Simulation summary

When LiNbO3-type magnesium metasilicate (at 3 GPa) is calculated with HSE06, the computed Eg (direct) is 7.805 eV. Measurements on MgSiO3 (enstatite, Pbca) at ambient pressure find a band gap of 8.8 eV (300 K, normal-incidence specular reflectance).
We ran r2SCAN+D3(BJ) on RbNaMgO2 in C2/c, monoclinic (at 15 GPa) and found that its computed Eg (direct) is 4.534 eV.
We ran r2SCAN+rVV10 on HfTi4S10 in C2/m (+1.6% biaxial strain in the (001) plane, other dimensions held) and found that its computed Eg (direct) is 0.551 eV.
We ran HSE06 on Ba2AlVO6 in Fm-3m and found that its computed Eg (direct) is 2.749 eV.
We ran GW (G0W0@r2SCAN) on BaSnTe2 in R-3m, rhombohedral and found that its computed Eg (direct) is 1.879 eV.
When wurtzite ZnS in P63mc (+4.5% shear strain between [0001] and [11-20]) is calculated with GLLB-SC, the computed Eg (direct) is 3.630 eV. Measurements on unstrained ZnS (2H, P63mc) find a band gap of 3.91 eV (2 K, gap at Gamma).
We ran r2SCAN+D3(BJ) on Au4H4SeS3 in Cm, monoclinic (-2.4% biaxial strain in the (100) plane) and found that its computed Eg (direct) is 1.577 eV.
When Na3HF2 in Immm, orthorhombic (+1.6% uniaxial strain along [001], other dimensions held) is calculated with GW (G0W0@r2SCAN), the computed Eg (direct) is 9.191 eV.
When CuPt-ordered InAlP2 in R3m (at 1.5 GPa) is calculated with RS-DDH, the computed Eg (direct) is 2.381 eV. Experimentally, Al0.5In0.5P (alloy, F-43m) has a smallest direct gap of 2.61 eV (film, 6e+17 carriers per cm³, p-type cladding layer in laser structure, photoreflectance).
We ran HSE06 on CsGaPH in P3m1, trigonal and found that its computed Eg (direct) is 2.317 eV.
We ran TASK on PbBrI in P2_1/m, monoclinic (+2% biaxial strain in the (100) plane, other dimensions held) and found that its computed Eg (direct) is 3.989 eV.
When ordered PbZnSe1.5Te0.5 in Pm, monoclinic is calculated with HSE06, the computed Eg (direct) is 1.724 eV.
We ran HSE06 on Pb2SnS3 in Imm2, orthorhombic and found that its computed Eg (direct) is 0.152 eV.
We ran HSE12s on HfSSe in P3m1, trigonal (-4.5% biaxial strain in the (0001) plane, other dimensions held) and found that its computed Eg (direct) is 1.875 eV.
We ran TASK on Rb2KIrF6 in Fm-3m, cubic and found that its computed Eg (direct) is 3.483 eV.
We ran GW (G0W0@PBE) on PtS2 in R-3m (-2.4% biaxial strain in the (0001) plane) and found that its computed Eg (direct) is 1.542 eV.